r2SCAN+rVV10 gives the etch step Br2(g) → Br (held as an anion, near the surface but with no covalent bond to it) + Br (on a further Si and its neighbour Si), with the surface's Si-Si parted (the first reaction of Br2 near the Si-Si dimer bond of (*Si)2(*SiH)SiBr) on (2×1) Si(100) with one hydrogen atom chemisorbed on each atom of the surface dimers (supercell cross-section 1.18 nm²) (remark: this method missed its lab check on barriers; another bond may react more easily) an activation energy Ea with respect to the adsorbed reactant state of 0.34 eV, a transition-state energy minus the sum of the isolated reactant energies of -0.02 eV, a reverse barrier of 0.04 eV and an overall activation barrier ΔE‡ (largest uphill difference between any state and a subsequent one) of 0.34 eV.
RPBE//r2SCAN+rVV10 gives the reaction O-SbCl2* + Se(SiMe3)2 → O-SbCl(Se(SiMe3))* + SiMe3Cl (ligand swap with a co-reactant; following O-H* + SbCl3 → O-SbCl2* + HCl; the grafted Sb is bonded to one O of the surface) on alpha-cristobalite SiO2 (101) surface, single silanol coverage 4.9 /nm² (periodic surface cell, 1.63 nm²) (remark: not checked against measurements; a higher saddle may lie on the way) an energy barrier measured from the adsorbed state of 1.34 eV, a ΔE‡ measured from the infinitely separated reactants of 1.62 eV, a reverse barrier from the adsorbed products of 1.01 eV and an overall reaction barrier, maximum energy rise from any state to a subsequent state, including product desorption of 1.62 eV.
r2SCAN+rVV10 gives the reaction Si2H6(g) + Cl* → SiH3* + SiH3Cl(g) (exchange with a surface group; the two bonds swap partners) at a surface Ge atom on chlorine-covered germanium (001) 2×1 surface (periodic surface cell, 2.56 nm²) (remark: not checked against measurements) an energy barrier measured from the adsorbed state of 1.89 eV, a ΔE‡ measured from the infinitely separated reactants of 1.67 eV, a reverse barrier from the adsorbed products of 2.55 eV and an overall reaction barrier, maximum energy rise from any state to a subsequent state, including product desorption of 1.89 eV.
rev-vdW-DF2//r2SCAN+rVV10 predicts that the reaction Ga-N-H* + TaCl5 → Ga-N-TaCl4* + HCl (next cycle's ligand exchange; following N-H* + GaMe3 → N-GaMe2* + CH4 and then N-GaMe2* + NH3 → N-GaMe(NH2)* + CH4 and then N-GaMe(NH2)* + NH3 → N-Ga(NH2)2* + CH4; the grafted Ga is bonded to one N and one NH2 of the surface) on β-Si3N4(0001) (NH2: 6.0/nm², NH: 6.0/nm²) (slab area 1.50 nm² per cell) (remark: r2SCAN+rVV10 missed its lab check on barriers) has an activation barrier from an intermediate of 0.71 eV, an energy of the activated complex with the isolated reactants taken as zero of -1.40 eV, a reverse barrier, transition-state energy minus that of an intermediate of 0.45 eV and an effective barrier with desorption included (largest climb from any state to a later one along the reaction path) of 1.05 eV.
r2SCAN+rVV10 gives the reaction F* + H* → HF(g) (recombinative desorption) at the two atoms of one dimer (Si-F and Ge-H) on otherwise chlorine-covered, 2×1-reconstructed (001) surface of silicon (slab area 2.36 nm² per cell) (remark: this method missed its lab check on barriers) an Ea of 2.48 eV, a reverse barrier from the adsorbed products of 0.05 eV and an effective barrier with desorption included (largest climb from any state to a later one along the reaction path) of 2.84 eV.
r2SCAN+rVV10 predicts that the etch step COF2(g) → COF (on 1 Hf and 1 O) + F (on 2 Hf), with the surface's O-Hf formed, and Hf-O and O-Hf parted (COF2 breaking its C-F bond) on bare a-HfO2 (1.19 nm^2 surface supercell) (remark: not checked against measurements; no saddle was found; one patch of a glass that a learned potential made; the barrier from the intact adsorbed state is unknown) has an ETS − EIS of 0.00 eV.